Computed values

Calculations on Cu3AsTe4 (Pmn21) (-0.75% biaxial strain in the (001) plane) with PBEsol yield a density of states N(E) averaged over approximately E$_F$ ± 0.4 eV of 0.432 states/eV per atom, a strain energy of 1.052 meV/atom and a mean in-plane stress σ$_∥$ (positive = tensile) of -0.795 GPa.